formula	symmetry	functional	ε(0)
Cs2SbO3F	I4mm	PBEsol	11.0